the aqueous cleavage of the Si-N bond of Si(NH2)2(OH)-NHSiH3 (a cluster model of silicon nitride) by HF, 6 further explicit waters, etchant at 1 mol/L, associative path | ωB97M-V/C-PCM//B3LYP-D4 (remark: this method missed its lab check; in ωB97M-V/SMD it lies below a neighboring minimum, so is no barrier from that side) | Gibbs energy of the sixth transition state relative to the separated reactants (H transfer, 25 °C): -20.7 kJ/mol